Simulation summary

Formula, Symmetry, Case, Functional, Remark, Result
niobium carbide, Fm-3m, "hafnium diffusing by the vacancy mechanism, on Nb's site, paired with a vacancy of Nb, rich limits set by the pure elements or spontaneous vacancies, ignoring other compounds", optB86b-vdW on r²SCAN geometries, the same calculation in r2SCAN missed its lab check; diffusion in real samples may be far faster, "activation energy of diffusion with equilibrium vacancies, Nb-rich 8.80 eV; activation energy of diffusion with equilibrium vacancies, C-rich 8.68 eV"
nickel disilicide, Fm-3m, "silver diffusing by the vacancy mechanism, starting from Ag on Ni's site and a vacancy of Ni, whose lowest pair has Ag moved to Si's site, rich limits set by the pure elements or spontaneous vacancies, ignoring other compounds", PBEsol on r²SCAN geometries, the same calculation in r2SCAN missed its lab check; an upper bound; diffusion in real samples may be far faster, "activation energy of diffusion with equilibrium vacancies, Ni-rich 4.96 eV; activation energy of diffusion with equilibrium vacancies, Si-rich 3.61 eV"
molybdenum monocarbide, P-6m2, "iridium diffusing by the vacancy mechanism, on C's site, paired with a vacancy of C, rich limits set by the pure elements or spontaneous vacancies, ignoring other compounds", RPBE on r²SCAN geometries, the same calculation in r2SCAN missed its lab check; may not be converged with the cell's size; an upper bound; diffusion in real samples may be far faster, "activation energy of diffusion with equilibrium vacancies, Mo-rich 3.31 eV; activation energy of diffusion with equilibrium vacancies, C-rich 3.68 eV"
hafnium, P63/mmc, "antimony diffusing by the vacancy mechanism, on Hf's site, paired with a vacancy of Hf", r²SCAN, this method missed its lab check on differences between solutes, diffusion activation energy at the equilibrium vacancy concentration 3.24 eV; activation energy of diffusion at a fixed vacancy concentration 0.72 eV
niobium trialuminide, I4/mmm, "titanium diffusing by the vacancy mechanism, on Al's site, paired with a vacancy of Al, rich limits set by the pure elements or spontaneous vacancies, ignoring other compounds", r²SCAN, this method missed its lab check; an upper bound; diffusion in real samples may be far faster, "activation energy of diffusion with equilibrium vacancies, Nb-rich 2.99 eV; activation energy of diffusion with equilibrium vacancies, Al-rich 3.63 eV"
tantalum, Im-3m, "hafnium diffusing by the vacancy mechanism, on Ta's site, paired with a vacancy of Ta", RPBE on r²SCAN geometries, the same calculation in r2SCAN missed its lab check on differences between solutes, diffusion activation energy at the equilibrium vacancy concentration 3.27 eV; activation energy of diffusion at a fixed vacancy concentration 0.32 eV
Ni2Al3, P-3m1, "tin diffusing by the vacancy mechanism, starting from Sn on Ni's site and a vacancy of Ni, whose lowest pair has Sn moved to Al's site, rich limits set by the pure elements or spontaneous vacancies, ignoring other compounds", r²SCAN, this method missed its lab check; an upper bound; diffusion in real samples may be far faster, "activation energy of diffusion with equilibrium vacancies, Ni-rich 3.61 eV; activation energy of diffusion with equilibrium vacancies, Al-rich 2.01 eV"
vanadium aluminum carbide, P63/mmc, "sodium diffusing by the vacancy mechanism, on Al's site, paired with a vacancy of Al", optB86b-vdW on r²SCAN geometries, the same calculation in r2SCAN missed its lab check; diffusion in real samples may be far faster, "activation energy of diffusion with equilibrium vacancies, referenced to bulk Al 3.72 eV"
Ru2Al3, I4/mmm, "zinc diffusing by the vacancy mechanism, on Ru's site, paired with a vacancy of Ru, rich limits set by the pure elements or spontaneous vacancies, ignoring other compounds", PBEsol on r²SCAN geometries, the same calculation in r2SCAN missed its lab check; an upper bound; diffusion in real samples may be far faster, "activation energy of diffusion with equilibrium vacancies, Ru-rich 5.34 eV; activation energy of diffusion with equilibrium vacancies, Al-rich 3.67 eV"
titanium silicon carbide, P63/mmc, "calcium diffusing by the vacancy mechanism, on Si's site, paired with a vacancy of Si", RPBE on r²SCAN geometries, the same calculation in r2SCAN missed its lab check; diffusion in real samples may be far faster, "activation energy of diffusion with equilibrium vacancies, referenced to bulk Si 2.90 eV"
zirconium carbide, Fm-3m, "manganese diffusing by the vacancy mechanism, on C's site, paired with a vacancy of C, rich limits set by the pure elements or spontaneous vacancies, ignoring other compounds", RPBE on r²SCAN geometries, the same calculation in r2SCAN missed its lab check; a lower path may be missing; diffusion in real samples may be far faster, "activation energy of diffusion with equilibrium vacancies, Zr-rich 1.64 eV; activation energy of diffusion with equilibrium vacancies, C-rich 2.52 eV"
palladium silicide, P-62m, "sodium diffusing by the vacancy mechanism, on Pd's site, paired with a vacancy of Pd, rich limits set by the pure elements or spontaneous vacancies, ignoring other compounds", optB86b-vdW on r²SCAN geometries, the same calculation in r2SCAN missed its lab check; diffusion in real samples may be far faster, "activation energy of diffusion with equilibrium vacancies, Pd-rich 2.76 eV; activation energy of diffusion with equilibrium vacancies, Si-rich 1.75 eV"
rhenium, P63/mmc, "gallium diffusing by the vacancy mechanism, on Re's site, paired with a vacancy of Re", optB86b-vdW on r²SCAN geometries, the same calculation in r2SCAN missed its lab check on differences between solutes, diffusion activation energy at the equilibrium vacancy concentration 4.82 eV; activation energy of diffusion at a fixed vacancy concentration 1.48 eV
molybdenum mononitride, Pnma, "zinc diffusing by the vacancy mechanism, on Mo's site, paired with a vacancy of Mo, axes b < c < a, rich limits set by the pure elements or spontaneous vacancies, ignoring other compounds", r²SCAN, "this method missed its lab check; the perfect host can distort, which makes this less sure; a structure wasn't relaxed in its final electronic state; diffusion in real samples may be far faster", "activation energy of diffusion with equilibrium vacancies, Mo-rich 3.50 eV; activation energy of diffusion with equilibrium vacancies, N-rich 2.47 eV"
ditantalum nitride, P-31m, "lanthanum diffusing by the vacancy mechanism, on Ta's site, paired with a vacancy of Ta, rich limits set by the pure elements or spontaneous vacancies, ignoring other compounds", r²SCAN, this method missed its lab check; diffusion in real samples may be far faster, "activation energy of diffusion with equilibrium vacancies, Ta-rich 5.87 eV; activation energy of diffusion with equilibrium vacancies, N-rich 4.32 eV"
titanium monosilicide, Pnma, "rhenium diffusing by the vacancy mechanism, on Ti's site, paired with a vacancy of Ti, axes b < c < a, rich limits set by the pure elements or spontaneous vacancies, ignoring other compounds", optB86b-vdW on r²SCAN geometries, the same calculation in r2SCAN missed its lab check; diffusion in real samples may be far faster, "activation energy of diffusion with equilibrium vacancies, Ti-rich 6.24 eV; activation energy of diffusion with equilibrium vacancies, Si-rich 4.70 eV"
divanadium nitride, P-31m, "indium diffusing by the vacancy mechanism, on V's site, paired with a vacancy of V, rich limits set by the pure elements or spontaneous vacancies, ignoring other compounds", r²SCAN, this method missed its lab check; diffusion in real samples may be far faster, "activation energy of diffusion with equilibrium vacancies, V-rich 4.98 eV; activation energy of diffusion with equilibrium vacancies, N-rich 3.33 eV"
RuSi, Pm-3m, "Os migration by the vacancy mechanism, on Ru's site, paired with a vacancy of Ru, rich limits set by the pure elements or spontaneous vacancies, ignoring other compounds", optB86b-vdW on r²SCAN geometries, the same calculation in r2SCAN missed its lab check; sensitive to the numerical settings; diffusion in real samples may be far faster, "activation energy of diffusion with equilibrium vacancies, Ru-rich 5.61 eV; activation energy of diffusion with equilibrium vacancies, Si-rich 5.01 eV"
tungsten, Pm-3n, "yttrium diffusing by the vacancy mechanism, on W's site, paired with a vacancy of W", optB86b-vdW on r²SCAN geometries, the same calculation in r2SCAN missed its lab check on differences between solutes, diffusion activation energy at the equilibrium vacancy concentration 5.70 eV; activation energy of diffusion at a fixed vacancy concentration 2.09 eV
silver, Fm-3m, "scandium diffusing by the vacancy mechanism, on Ag's site, paired with a vacancy of Ag", optB86b-vdW on r²SCAN geometries, the same calculation in r2SCAN missed its lab check on differences between solutes, diffusion activation energy at the equilibrium vacancy concentration 1.59 eV; activation energy of diffusion at a fixed vacancy concentration 0.65 eV
hafnium carbide, Fm-3m, "tungsten diffusing by the vacancy mechanism, on Hf's site, paired with a vacancy of Hf, rich limits set by the pure elements or spontaneous vacancies, ignoring other compounds", optB86b-vdW on r²SCAN geometries, the same calculation in r2SCAN missed its lab check; a lower path may be missing; diffusion in real samples may be far faster, "activation energy of diffusion with equilibrium vacancies, Hf-rich 13.74 eV; activation energy of diffusion with equilibrium vacancies, C-rich 12.32 eV"
platinum dialuminide, Fm-3m, "nickel diffusing by the vacancy mechanism, on Al's site, paired with a vacancy of Al, rich limits set by the pure elements or spontaneous vacancies, ignoring other compounds", r²SCAN, this method missed its lab check; diffusion in real samples may be far faster, "activation energy of diffusion with equilibrium vacancies, Pt-rich 1.96 eV; activation energy of diffusion with equilibrium vacancies, Al-rich 3.41 eV"
TiSi2, Cmcm, "Au migration by the vacancy mechanism, on Si's site, paired with a vacancy of Si, axes a < c < b, rich limits set by the pure elements or spontaneous vacancies, ignoring other compounds", optB86b-vdW on r²SCAN geometries, the same calculation in r2SCAN missed its lab check; diffusion in real samples may be far faster, "activation energy of diffusion with equilibrium vacancies, Ti-rich 1.10 eV; activation energy of diffusion with equilibrium vacancies, Si-rich 1.95 eV"
RhSi, Pnma, "Os migration by the vacancy mechanism, on Rh's site, paired with a vacancy of Rh, axes b < a < c, rich limits set by the pure elements or spontaneous vacancies, ignoring other compounds", PBEsol on r²SCAN geometries, the same calculation in r2SCAN missed its lab check; diffusion in real samples may be far faster, "activation energy of diffusion with equilibrium vacancies, Rh-rich 5.97 eV; activation energy of diffusion with equilibrium vacancies, Si-rich 4.20 eV"